| formula | symmetry | functional | result |
|---|---|---|---|
| C<sub>8</sub>H<sub>4</sub>MnO<sub>4</sub> | P2/c, no. 13 | r2SCAN+rVV10 | mean atomic spin moment of manganese including its induced spin density 5 Bohr magnetons |
| Nb<sub>6</sub>MnRh | Pm-3, no. 200 | DFT-r2SCAN | mean atomic spin moment of manganese including its induced spin density 2.49 Bohr magnetons |
| Nd<sub>5</sub>V<sub>2</sub>O<sub>12</sub> | P-1, no. 2 | r2SCAN+U | mean atomic spin moment of vanadium including its induced spin density 0.50 Bohr magnetons |
| Na<sub>3</sub>InCr<sub>2</sub>Se<sub>6</sub> | C2/m, no. 12 | DFT-r2SCAN | mean atomic spin moment of chromium including its induced spin density 3 Bohr magnetons |
| K3Y2CrSe6 | C2/m | r2SCAN+rVV10 | mean atomic spin moment of chromium including its induced spin density 3 Bohr magnetons |
| Sr<sub>2</sub>YMoO<sub>6</sub> double perovskite | - | r2SCAN+U | mean atomic spin moment of molybdenum including its induced spin density 1 Bohr magnetons |
| La<sub>2</sub>MnFeO<sub>6</sub> | P-1, no. 2 | DFT-r2SCAN | mean atomic spin moment of manganese including its induced spin density 3.14 Bohr magnetons; mean atomic spin moment of iron including its induced spin density 3.84 Bohr magnetons |
| CaScIrO<sub>6</sub> | P-31c, no. 163 | DFT-r2SCAN | mean atomic spin moment of iridium including its induced spin density 1.97 Bohr magnetons |
| NaCaMn2(HPO4)2(PO4) | C2/c | r2SCAN+U | mean atomic spin moment of manganese including its induced spin density 5 Bohr magnetons |
| NaMnSi<sub>2</sub>O<sub>6</sub> pyroxene | - | r2SCAN+U | mean atomic spin moment of manganese including its induced spin density 4 Bohr magnetons |
| KCoRhCl<sub>6</sub> | C2, no. 5 | r2SCAN+U+rVV10 | mean atomic spin moment of cobalt including its induced spin density 3 Bohr magnetons |
| CaNi<sub>2</sub>Ga<sub>2</sub> | I4/mmm, no. 139 | DFT-r2SCAN | mean atomic spin moment of nickel including its induced spin density 0.16 Bohr magnetons |
| Sr<sub>2</sub>Cu(AsO<sub>4</sub>)<sub>2</sub> | C2/m, no. 12 | r2SCAN+U | mean atomic spin moment of copper including its induced spin density 1 Bohr magnetons |
| SrFe<sub>2</sub>I<sub>8</sub> | C2/m, no. 12 | r2SCAN+U+rVV10 | mean atomic spin moment of iron including its induced spin density 5 Bohr magnetons |
| RaFeTeO<sub>6</sub> | P312, no. 149 | r2SCAN+U | mean atomic spin moment of iron including its induced spin density 4 Bohr magnetons |
| FeOTe | Cmmm, no. 65 | DFT-r2SCAN | mean atomic spin moment of iron including its induced spin density 4.16 Bohr magnetons |